Computed values

crystal & symmetry & system & functional & remark & result \\
\hline
AlN & Fm-3m & -0.8% uniaxial strain along [111] & r²SCAN & - & strain energy per atom 1.282 meV per atom; uniaxial stress (tension positive) -5.871 GPa \\
Na$_2$CdSTe & P3m1 & shear strain of +3.38% between the [1-100] and [0001] directions & rVV10 & - & strain energy per atom 1.342 meV per atom; shearing stress 0.478 GPa \\
CoBi$_2$O$_6$ & P-31m & +2.4% uniaxial deformation along [0001] & r²SCAN & - & strain energy per atom 2.321 meV per atom \\
GaAlN$_2$ & I-42d & +1.6% (100) biaxial strain & r²SCAN & - & strain energy per atom 4.665 meV per atom; avg. in-plane stress (+ = tension) 4.330 GPa \\
NiO2 & P63mc & +1.5% biaxial strain in the (0001) plane & optB86b-vdW+U & - & strain energy per atom 5.153 meV per atom; avg. in-plane stress (+ = tension) 5.875 GPa \\
CaAlF$_6$ & Fm-3m & uniaxial strain ∥ [111]: +1.5%, transverse dimensions constant & PET-MAD-S 1.6 (machine-learned potential) & - & strain energy per atom 0.861 meV per atom; uniaxial stress (tension positive) 1.110 GPa \\
Ca$_2$Co$_3$Au & R-3m & (10-10) in-plane biaxial strain of +2%, no out-of-plane cell relaxation & CHGNet 0.3.0 (machine-learned potential) & - & strain energy per atom 7.799 meV per atom; avg. in-plane stress (+ = tension) 3.298 GPa \\
BaCdOPo & P6$_3$mc & +1.5% (10-10) biaxial strain & PET-MAD-S 1.6 (machine-learned potential) & - & strain energy per atom 2.664 meV per atom; avg. in-plane stress (+ = tension) 0.961 GPa \\
NiAs-type TiSe & P63/mmc & +2% biaxial strain in the (11-20) plane & HISS & doubtful: the reference from which the result counts may be unsound & strain energy per atom 6.697 meV per atom \\
TiGeSi$_2$O$_8$ & Immm & +1.6% (001) biaxial strain & MACE-MPA-0 (machine-learned potential) & - & strain energy per atom 9.970 meV per atom; avg. in-plane stress (+ = tension) 10.61 GPa \\
Cd$_2$Sc$_3$InO$_8$ & R-3m & -3.6% (0001) biaxial strain & r2SCAN+D3(BJ) & - & strain energy per atom 30.13 meV per atom; avg. in-plane stress (+ = tension) -10.51 GPa \\
lithium tetraiodoaluminate & I-4 & (100) in-plane biaxial strain of -1.5%, no out-of-plane cell relaxation & r2SCAN+D3(BJ)-ATM & - & strain energy per atom 1.334 meV per atom; avg. in-plane stress (+ = tension) -0.381 GPa \\
InAl$_3$P$_2$Sb$_2$ & Cm & shear strain of +1.5% between the [010] and [001] directions & r²SCAN & - & strain energy per atom 0.641 meV per atom; shearing stress 0.527 GPa \\
LuScTe2BrCl & Pmm2 & -3% biaxial strain in the (001) plane & r2SCAN+rVV10 & - & strain energy per atom 19.40 meV per atom; avg. in-plane stress (+ = tension) -3.414 GPa \\
Mg2C & Fm-3m & +2.25% biaxial strain in the (110) plane & r2SCAN+D4 & - & strain energy per atom 9.336 meV per atom; avg. in-plane stress (+ = tension) 4.811 GPa \\
GaAl$_5$PAs$_5$ & P3m1 & -1.2% (0001) biaxial strain & SCAN & - & strain energy per atom 3.807 meV per atom; avg. in-plane stress (+ = tension) -2.287 GPa \\